DFT results

Hf3ZrCN (Amm2), (010) surface, 7.5 Å film by DFT-PBE -> density of states within about 0.2 eV of the Fermi level 0.832 states/eV per atom